{"formula": "tantalum pentoxide", "sg": "Cmmm", "case": "+0.8% (010) biaxial strain", "xc": "r²SCAN", "remark": "doubtful: two programs disagree under PBEsol", "lowest optical-branch frequency at the BZ center (negative for an imaginary mode) [1/cm]": -124.8}